{"formula": "monoclinic HfO2", "sg": "P21/c", "case": "Ti on Hf's site next to interstitial F, charge -1", "xc": "r2SCAN", "remark": "such values missed their lab check", "O 1s EB(defective) − EB(pristine) in the initial-state picture for an atom 3.1 Å from the defect centre [eV]": -0.32, "O 1s EB(defective) − EB(pristine) in the initial-state picture for an atom 3.3 Å from the defect centre [eV]": -0.37, "O 1s EB(defective) − EB(pristine) in the initial-state picture for an atom 3.4 Å from the defect centre [eV]": -0.29, "initial-state O 1s BE shift vs. pristine bulk (one atom at 3.6 Å from the defect center, lower-valued of 2 distinct environments there) [eV]": -0.44, "initial-state O 1s core-level binding energy shift relative to the pristine crystal for an atom 3.6 Å from the defect center (higher value of 2 inequivalent site types at that distance) [eV]": -0.10, "O 1s EB(defective) − EB(pristine) in the initial-state picture for an atom 4.6 Å from the defect centre [eV]": -0.27}
{"formula": "α-cristobalite SiO2(101) with 4.9 single silanols per nm²", "case": "band of the Si-O stretch of O bonded to Mg and Si (the lower in wavenumber of 2 such; one mode per cell) at the reacting site before the step Mg-O-H* + HfCl4 → Mg-O-HfCl3* + HCl (earlier: MgCp2 binds at O-H and loses Cp as CpH, then H2O replaces the grafted group's Cp with OH, releasing CpH), 1.6 nm² cell", "xc": "rev-vdW-DF2", "remark": "not checked against measurements; other bonds also changed, which the equation doesn't show", "IIR per cell (E ⊥ surface) [km/mol]": 52}